Computed values

## SrGaSn [P-6m2, hexagonal]
r²SCAN results
mean Bader effective charge QB of Sr: 1.37 e
mean Bader effective charge QB of Ga: -0.56 e
mean Bader effective charge QB of Sn: -0.81 e

## Ba5SnCl5 [C2/m]
r2SCAN+rVV10 results
spectral reflectance R(λ) at 450 nm: 14 %
spectral reflectance R(λ) at 550 nm: 17 %
spectral reflectance R(λ) at 633 nm: 19 %
spectral reflectance R(λ) at 650 nm: 19 %